crystal & space group & system & theory & remark & gallium-69 contact hyperfine constant [MHz] & b(⁶⁹Ga) (axial hf term, A∥ = a + 2b) [MHz] \\
\hline
wurtzite gallium nitride & P6$_{3}$mc & defect pair of the Ga vacancy and the N vacancy (VGa–VN), charge +1, spin 1/2, about C1 symmetry, nucleus: Ga with 4 N at 1.94 to 1.95 Å, 3.5 Å from the atom with the most spin & DD-PBE0 on HSE06 geometries & the isotropic part lacks core polarization & -7.36 & 0.44 \\